Relaxed structures from a DFT study of Te on Sb's site at the Sb core of the 30° Shockley partial in AlSb (F-43m)

They can include metastable forms and reference structures, such as a clean host or a free molecule. Learned potentials proposed many of the starting structures, and made any amorphous part.

The defect in the dipole's cell (Al288Sb287Te), relaxed in r2SCAN:
576
Lattice="23.3494 -21.4254 1.0394 22.1577 21.4254 -0.9375 0 0 17.4789" pbc="T T T"
Sb 13.614 10.244 -0.401
Al 16.154 11.126 -0.265
Al 31.302 11.174 -0.329
Sb 18.726 6.677 -0.214
Sb 26.316 6.677 -0.18
Al 21.256 7.561 -0.178
Al 28.831 7.57 -0.238
Sb 21.233 10.238 -0.193
Sb 28.799 10.245 -0.243
Al 23.759 11.128 -0.188
Sb 16.183 13.809 -0.235
Al 18.722 14.694 -0.158
Al 26.291 14.702 -0.184
Al 18.788 4.001 -0.14
Al 26.39 4.003 -0.119
Sb 23.769 13.806 -0.149
Sb 18.791 17.372 -0.063
Sb 26.335 17.379 -0.098
Al 16.428 0.444 0.047
Al 24.009 0.436 0.036
Al 21.329 18.279 -0.037
Sb 13.92 -0.473 0.101
Al 14.097 -3.137 0.285
Al 29.273 -3.12 0.252
Sb 31.915 -7.566 0.42
Sb 34.465 -3.914 0.415
Al 11.633 -6.671 0.495
Al 34.446 -6.62 0.523
Sb 11.587 -3.989 0.47
Sb 9.134 -7.591 0.641
Al 6.698 -3.148 0.759
Al 37.024 -3.071 0.91
Sb 6.901 -0.467 0.898
Al 4.402 0.459 1.025
Sb 44.878 -0.466 1.182
Al 42.386 0.448 1.244
Sb 4.632 3.131 1.316
Sb 37.194 -0.411 1.376
Al 7.196 4.003 1.381
Sb 7.248 6.685 1.493
Al 37.58 4.079 1.617
Sb 37.624 6.74 1.658
Al 9.799 7.539 1.694
Sb 12.396 3.048 1.831
Sb 35.073 3.257 1.811
Al 32.589 7.632 1.804
Sb 32.569 10.293 1.828
Al 12.346 11.166 1.759
Sb 14.899 6.658 1.868
Sb 30.097 6.685 1.938
Sb 17.427 10.236 1.933
Al 14.943 3.972 1.954
Al 30.162 4.009 2.004
Sb 22.528 6.673 2.014
Al 17.436 7.553 1.957
Al 25.05 7.561 2.005
Sb 25.019 10.236 1.994
Al 19.961 11.124 1.989
Al 27.538 11.127 1.952
Sb 19.982 13.805 2.028
Sb 27.532 13.801 1.991
Al 22.512 14.699 2.045
Sb 32.743 -0.456 2.117
Sb 20.076 3.113 2.063
Sb 27.657 3.109 2.069
Al 22.598 3.998 2.078
Sb 22.572 17.377 2.139
Al 25.101 18.288 2.11
Sb 17.71 -0.451 2.245
Sb 25.308 -0.46 2.216
Al 20.221 0.442 2.218
Al 27.818 0.436 2.179
Al 12.712 0.422 2.304
Sb 20.4 -18.298 2.397
Al 22.922 -17.392 2.359
Sb 22.996 -14.716 2.444
Al 22.996 -6.69 2.446
Sb 22.933 -4.016 2.37
Al 17.863 -3.122 2.386
Al 25.455 -3.131 2.378
Al 17.976 -13.804 2.506
Al 25.525 -13.824 2.455
Sb 17.982 -11.134 2.531
Sb 25.551 -11.147 2.483
Al 28.086 -10.266 2.53
Al 20.499 -10.249 2.483
Sb 20.476 -7.576 2.461
Sb 28.077 -7.587 2.499
Al 15.415 -6.695 2.535
Sb 15.358 -4.023 2.471
Sb 30.567 -4.016 2.478
Al 33.092 -3.08 2.531
Al 12.927 -10.248 2.649
Al 30.609 -6.694 2.58
Al 35.054 0.718 2.623
Sb 33.17 -11.187 2.688
Sb 12.9 -7.576 2.66
Sb 35.717 -7.561 2.74
Al 10.391 -3.233 2.753
Al 7.887 -6.733 2.855
Sb 7.881 -4.065 2.938
Al 38.265 -6.706 2.979
Sb 38.324 -4.025 3.072
Al 8.052 0.468 3.142
Al 40.886 -3.148 3.168
Sb 3.128 -0.453 3.203
Te 10.448 -0.621 3.272
Al 0.622 0.453 3.283
Sb 41.144 -0.478 3.408
Al 38.648 0.396 3.515
Sb 8.473 3.097 3.584
Sb 38.804 3.096 3.752
Sb 11.068 6.608 3.917
Al 36.365 7.627 3.852
Al 11.061 3.902 3.957
Al 33.871 4.184 4.005
Sb 33.83 6.823 3.995
Al 13.604 7.541 4.029
Sb 13.611 10.24 3.969
Al 31.31 11.142 4.039
Al 28.834 7.57 4.128
Sb 28.798 10.241 4.126
Al 16.15 11.129 4.106
Sb 16.175 13.816 4.138
Sb 16.26 3.101 4.174
Sb 31.429 3.108 4.176
Al 18.789 3.999 4.23
Al 26.388 3.998 4.247
Sb 18.724 6.674 4.156
Sb 26.32 6.672 4.187
Al 21.254 7.559 4.192
Sb 21.231 10.236 4.175
Al 23.757 11.126 4.182
Sb 23.766 13.803 4.221
Al 18.715 14.696 4.215
Al 26.287 14.698 4.192
Al 31.525 0.41 4.327
Sb 23.876 3.107 4.271
Sb 18.777 17.375 4.317
Sb 26.328 17.376 4.28
Al 21.316 18.281 4.335
Sb 21.527 -0.454 4.397
Sb 29.026 -0.462 4.407
Al 16.467 0.437 4.439
Al 24.034 0.435 4.386
Sb 24.173 -18.293 4.536
Al 26.714 -17.394 4.547
Al 21.657 -3.126 4.541
Sb 13.964 -0.473 4.543
Al 19.146 -17.401 4.596
Sb 26.788 -14.716 4.639
Al 21.736 -13.824 4.635
Sb 24.265 -7.582 4.639
Al 19.208 -6.69 4.643
Sb 19.146 -4.017 4.568
Sb 26.736 -4.026 4.585
Al 29.261 -3.126 4.628
Sb 19.218 -14.722 4.674
Al 29.33 -13.834 4.71
Sb 21.757 -11.147 4.664
Sb 29.363 -11.149 4.73
Al 16.72 -10.25 4.723
Al 24.281 -10.258 4.664
Sb 16.695 -7.582 4.704
Al 26.794 -6.702 4.669
Al 14.111 -3.149 4.67
Sb 14.207 -11.139 4.806
Al 31.904 -10.26 4.848
Sb 31.918 -7.563 4.789
Sb 34.482 -3.912 4.78
Al 11.658 -6.75 4.893
Al 34.451 -6.619 4.889
Sb 11.632 -4.087 4.931
Sb 9.14 -7.62 5.019
Al 6.686 -3.141 5.166
Al 35.107 0.718 5.238
Al 37.062 -3.104 5.258
Sb 6.855 -0.458 5.34
Al 4.364 0.462 5.42
Sb 44.841 -0.46 5.551
Al 42.336 0.447 5.637
Sb 37.42 -0.478 5.722
Sb 4.621 3.133 5.694
Al 7.185 4.001 5.771
Al 37.603 4.082 5.948
Sb 7.244 6.683 5.864
Sb 37.63 6.742 6.015
Sb 35.114 3.234 6.135
Al 9.794 7.54 6.068
Al 12.344 11.166 6.129
Sb 12.395 3.024 6.212
Sb 14.897 6.651 6.239
Al 32.582 7.63 6.21
Sb 32.569 10.286 6.217
Al 14.94 3.963 6.325
Al 30.151 4.008 6.342
Sb 30.09 6.683 6.307
Al 17.435 7.55 6.326
Sb 17.425 10.232 6.3
Al 27.533 11.114 6.323
Sb 20.087 3.113 6.43
Sb 27.648 3.107 6.438
Al 22.606 3.999 6.447
Sb 22.531 6.672 6.382
Al 25.051 7.557 6.371
Sb 25.015 10.23 6.363
Al 19.959 11.119 6.358
Sb 19.979 13.798 6.395
Sb 27.521 13.784 6.364
Al 22.507 14.694 6.414
Sb 32.957 -0.396 6.474
Sb 22.561 17.371 6.504
Al 25.084 18.284 6.483
Sb 17.791 -0.462 6.598
Sb 25.277 -0.464 6.598
Al 20.281 0.445 6.575
Al 27.776 0.434 6.576
Al 22.913 -17.392 6.73
Sb 22.93 -4.018 6.74
Al 25.45 -3.134 6.748
Sb 20.387 -18.298 6.77
Sb 22.991 -14.715 6.814
Al 25.522 -13.821 6.824
Sb 20.474 -7.577 6.831
Al 22.993 -6.692 6.816
Sb 15.394 -4.046 6.835
Sb 30.591 -3.993 6.843
Al 17.891 -3.134 6.754
Al 12.66 0.389 6.756
Al 17.981 -13.803 6.87
Sb 17.982 -11.134 6.899
Sb 25.552 -11.143 6.853
Al 28.088 -10.26 6.905
Al 20.499 -10.249 6.852
Sb 28.085 -7.578 6.87
Al 15.438 -6.717 6.902
Al 30.62 -6.677 6.948
Al 33.122 -3.046 6.889
Al 12.947 -10.314 7.017
Sb 12.948 -7.664 7.022
Sb 33.167 -11.187 7.058
Sb 35.711 -7.56 7.112
Al 7.875 -6.758 7.225
Al 10.389 -3.282 7.19
Sb 7.871 -4.099 7.322
Al 38.257 -6.703 7.358
Sb 38.304 -4.019 7.467
Al 40.862 -3.136 7.547
Sb 3.083 -0.457 7.574
Al 0.599 0.46 7.639
Al 8.008 0.464 7.605
Sb 10.385 -0.675 7.831
Sb 41.05 -0.457 7.813
Al 38.544 0.476 7.966
Sb 8.462 3.101 7.97
Sb 38.78 3.152 8.136
Al 36.372 7.593 8.227
Al 11.06 3.907 8.325
Sb 11.067 6.612 8.287
Sb 13.611 10.241 8.337
Al 33.867 4.054 8.35
Sb 33.855 6.724 8.356
Al 13.604 7.545 8.396
Al 31.299 11.145 8.412
Sb 16.279 3.106 8.538
Sb 31.391 3.131 8.536
Sb 18.731 6.68 8.524
Al 28.829 7.557 8.502
Sb 21.231 10.237 8.546
Sb 28.795 10.229 8.498
Al 16.151 11.124 8.474
Sb 16.179 13.807 8.503
Al 31.604 0.468 8.617
Sb 23.878 3.107 8.644
Al 18.802 4.006 8.595
Al 26.39 3.999 8.619
Sb 26.314 6.671 8.559
Al 21.26 7.562 8.56
Al 23.756 11.124 8.552
Sb 23.759 13.801 8.592
Al 18.716 14.692 8.58
Al 26.279 14.694 8.562
Sb 26.308 17.368 8.65
Sb 29.095 -0.453 8.745
Sb 18.78 17.371 8.675
Al 21.314 18.278 8.701
Sb 14.115 -0.495 8.843
Sb 21.525 -0.456 8.785
Al 16.572 0.447 8.775
Al 24.025 0.435 8.772
Sb 24.167 -18.289 8.906
Al 26.706 -17.386 8.922
Sb 19.154 -4.023 8.946
Al 21.662 -3.128 8.916
Al 19.141 -17.391 8.972
Sb 19.213 -14.713 9.047
Sb 26.784 -14.71 9.009
Al 21.733 -13.82 9.006
Sb 21.755 -11.143 9.036
Al 24.281 -10.254 9.034
Sb 24.267 -7.577 9.01
Al 19.21 -6.696 9.018
Al 26.797 -6.695 9.038
Sb 26.742 -4.017 8.953
Al 14.143 -3.176 9.028
Al 29.271 -3.121 8.991
Al 29.331 -13.843 9.088
Sb 29.363 -11.155 9.102
Al 16.718 -10.264 9.096
Sb 16.7 -7.594 9.083
Sb 14.21 -11.172 9.192
Al 31.902 -10.261 9.218
Sb 31.913 -7.564 9.16
Al 11.693 -6.87 9.237
Sb 11.713 -4.243 9.248
Sb 34.464 -3.913 9.155
Al 34.445 -6.618 9.262
Sb 9.139 -7.626 9.387
Al 6.659 -3.137 9.528
Al 37.024 -3.069 9.648
Sb 6.719 -0.452 9.738
Al 4.263 0.479 9.804
Sb 44.852 -0.465 9.908
Al 42.366 0.451 9.976
Sb 37.197 -0.409 10.113
Sb 4.61 3.139 10.069
Al 7.191 3.984 10.163
Sb 7.244 6.671 10.246
Al 37.579 4.081 10.361
Sb 37.622 6.742 10.409
Al 9.794 7.538 10.44
Al 32.588 7.618 10.545
Al 12.344 11.166 10.498
Sb 12.444 3.061 10.563
Sb 35.073 3.256 10.553
Sb 14.913 6.675 10.604
Sb 32.572 10.275 10.57
Al 14.971 3.994 10.688
Al 30.16 4.002 10.745
Sb 30.095 6.677 10.679
Al 17.447 7.564 10.695
Al 25.052 7.56 10.744
Sb 17.43 10.243 10.672
Sb 25.017 10.233 10.733
Al 19.962 11.127 10.728
Al 27.536 11.12 10.69
Sb 27.529 13.79 10.728
Sb 10.445 -0.686 10.809
Sb 20.087 3.115 10.801
Sb 27.654 3.106 10.81
Al 22.605 4.001 10.816
Sb 22.532 6.674 10.753
Sb 19.975 13.805 10.767
Al 22.503 14.696 10.785
Sb 32.743 -0.456 10.858
Al 27.814 0.433 10.923
Sb 22.549 17.372 10.878
Al 25.071 18.282 10.853
Sb 17.788 -0.458 10.989
Sb 25.304 -0.459 10.964
Al 12.842 0.43 10.981
Al 20.276 0.446 10.962
Sb 20.39 -18.296 11.136
Al 22.911 -17.387 11.099
Sb 22.933 -4.015 11.115
Al 17.895 -3.131 11.127
Al 25.455 -3.131 11.12
Sb 22.99 -14.712 11.183
Al 17.975 -13.805 11.249
Al 25.519 -13.82 11.195
Sb 25.548 -11.143 11.223
Al 20.497 -10.249 11.226
Sb 20.475 -7.575 11.208
Sb 28.075 -7.586 11.24
Al 22.995 -6.689 11.189
Sb 15.402 -4.046 11.213
Sb 30.566 -4.014 11.218
Sb 17.98 -11.135 11.278
Al 28.083 -10.265 11.274
Al 15.437 -6.717 11.274
Al 30.608 -6.692 11.32
Al 33.091 -3.08 11.271
Sb 33.167 -11.187 11.427
Al 12.951 -10.322 11.4
Sb 12.952 -7.674 11.417
Al 10.429 -3.304 11.389
Al 35.055 0.717 11.363
Sb 35.715 -7.56 11.478
Al 7.883 -6.739 11.589
Al 38.263 -6.706 11.718
Sb 7.894 -4.078 11.667
Sb 38.321 -4.024 11.811
Al 40.882 -3.147 11.909
Al 8.176 0.391 11.88
Sb 3.021 -0.46 11.96
Al 0.545 0.463 12.031
Sb 41.143 -0.477 12.151
Al 38.647 0.396 12.258
Sb 8.516 3.046 12.328
Sb 38.801 3.097 12.496
Al 36.366 7.625 12.613
Al 11.09 3.899 12.69
Al 33.871 4.183 12.748
Sb 11.078 6.607 12.65
Sb 33.83 6.822 12.74
Sb 13.613 10.246 12.707
Al 13.609 7.55 12.764
Al 16.152 11.134 12.846
Al 31.311 11.142 12.775
Sb 16.275 3.113 12.909
Sb 31.429 3.107 12.918
Sb 18.732 6.681 12.894
Sb 26.32 6.672 12.928
Al 21.26 7.563 12.931
Al 28.834 7.569 12.868
Sb 21.234 10.238 12.915
Sb 28.799 10.239 12.865
Al 23.758 11.127 12.921
Sb 16.174 13.819 12.878
Al 26.285 14.699 12.924
Sb 23.875 3.108 13.014
Al 18.8 4.006 12.966
Al 26.387 3.997 12.988
Sb 23.765 13.803 12.958
Al 18.714 14.697 12.956
Sb 26.327 17.374 13.004
Al 16.502 0.447 13.139
Al 24.032 0.436 13.14
Al 31.524 0.411 13.069
Sb 18.773 17.376 13.06
Al 21.31 18.281 13.081
Sb 14.025 -0.47 13.216
Sb 21.524 -0.451 13.166
Sb 29.025 -0.462 13.151
Sb 24.156 -18.288 13.277
Al 19.142 -17.399 13.339
Al 26.698 -17.383 13.294
Sb 19.148 -4.014 13.325
Sb 26.735 -4.024 13.327
Al 21.659 -3.124 13.29
Sb 19.216 -14.72 13.418
Sb 26.781 -14.708 13.381
Al 21.734 -13.823 13.378
Sb 21.755 -11.145 13.408
Al 24.279 -10.257 13.406
Sb 24.264 -7.581 13.382
Al 19.208 -6.687 13.393
Al 26.793 -6.699 13.411
Al 14.119 -3.146 13.377
Al 29.26 -3.125 13.37
Al 29.329 -13.839 13.458
Sb 29.363 -11.152 13.471
Al 16.719 -10.248 13.473
Sb 16.695 -7.579 13.463
Sb 31.918 -7.564 13.529
Sb 34.482 -3.912 13.52
Sb 14.209 -11.142 13.587
Al 31.903 -10.261 13.588
Al 11.674 -6.772 13.586
Al 34.451 -6.619 13.629
Sb 11.659 -4.123 13.586
Sb 9.147 -7.622 13.747
Al 6.68 -3.125 13.879
Al 37.062 -3.105 14
Sb 6.788 -0.444 14.031
Al 35.111 0.717 13.979
Al 4.314 0.469 14.122
Sb 44.824 -0.461 14.318
Al 42.324 0.446 14.391
Sb 4.624 3.132 14.422
Sb 37.422 -0.479 14.466
Al 7.208 3.966 14.5
Sb 7.252 6.659 14.6
Al 37.604 4.082 14.696
Sb 37.632 6.742 14.77
Al 9.799 7.533 14.801
Sb 10.294 -0.603 14.939
Sb 12.44 3.055 14.937
Sb 35.115 3.234 14.877
Al 12.344 11.165 14.868
Sb 14.911 6.676 14.973
Sb 30.092 6.69 15.049
Al 32.583 7.641 14.951
Sb 17.432 10.243 15.039
Sb 32.568 10.3 14.959
Al 14.958 3.994 15.057
Al 30.152 4.013 15.083
Sb 22.531 6.673 15.123
Al 17.446 7.564 15.064
Al 25.052 7.56 15.112
Sb 25.018 10.234 15.102
Al 19.965 11.126 15.097
Al 27.537 11.124 15.059
Sb 19.985 13.804 15.135
Sb 27.531 13.796 15.094
Sb 32.959 -0.396 15.214
Sb 20.08 3.115 15.174
Sb 27.648 3.11 15.179
Al 22.601 3.999 15.189
Al 22.514 14.698 15.152
Sb 22.574 17.375 15.243
Al 25.1 18.286 15.213
Sb 25.276 -0.462 15.348
Al 12.665 0.398 15.343
Al 20.238 0.444 15.332
Al 27.775 0.436 15.32
Sb 17.73 -0.448 15.363
Sb 20.383 -18.299 15.513
Al 22.908 -17.39 15.475
Sb 22.928 -4.017 15.488
Al 17.869 -3.12 15.498
Al 25.449 -3.133 15.492
Sb 22.99 -14.714 15.556
Al 17.981 -13.8 15.615
Al 25.52 -13.82 15.568
Sb 17.982 -11.131 15.647
Sb 25.552 -11.141 15.593
Al 28.088 -10.257 15.643
Al 20.498 -10.247 15.597
Sb 20.473 -7.574 15.579
Sb 28.086 -7.576 15.608
Al 15.419 -6.692 15.647
Al 22.993 -6.69 15.561
Sb 15.367 -4.02 15.579
Sb 30.592 -3.993 15.583
Al 33.123 -3.046 15.629
Al 30.622 -6.677 15.688
Al 10.374 -3.111 15.724
Sb 33.169 -11.192 15.795
Al 12.932 -10.255 15.778
Sb 12.91 -7.589 15.791
Sb 35.712 -7.561 15.852
Al 7.884 -6.731 15.945
Sb 7.902 -4.074 16.019
Al 38.258 -6.703 16.1
Sb 38.305 -4.02 16.209
Al 8.219 0.418 16.202
Al 40.863 -3.138 16.292
Sb 3.113 -0.457 16.318
Al 0.621 0.456 16.392
Sb 41.051 -0.46 16.568
Al 38.546 0.472 16.712
Sb 8.492 3.07 16.699
Sb 38.784 3.146 16.878
Al 11.065 3.908 17.037
Sb 11.075 6.613 17.022
Al 36.365 7.617 16.971
Al 33.868 4.061 17.09
Sb 33.855 6.732 17.096
Al 13.608 7.547 17.133
Sb 16.259 3.111 17.28
Sb 31.393 3.135 17.275
Al 31.607 0.471 17.356
Sb 23.876 3.109 17.385
Sb 21.501 -0.453 17.532
Sb 29.1 -0.452 17.483
Sb 24.175 -18.291 17.642
Al 19.144 -17.394 17.715
Al 26.716 -17.391 17.652
Sb 26.789 -14.714 17.748
Al 21.736 -13.821 17.748
Sb 24.27 -7.578 17.749
Sb 19.135 -4.014 17.689
Sb 26.745 -4.018 17.693
Al 21.648 -3.125 17.658
Sb 19.216 -14.716 17.788
Al 29.335 -13.843 17.812
Sb 29.365 -11.156 17.835
Sb 21.759 -11.144 17.776
Al 24.284 -10.255 17.775
Al 16.712 -10.249 17.838
Sb 16.684 -7.577 17.825
Al 19.199 -6.688 17.76
Al 26.799 -6.694 17.778
Sb 14.198 -11.14 17.94
Al 31.904 -10.263 17.955
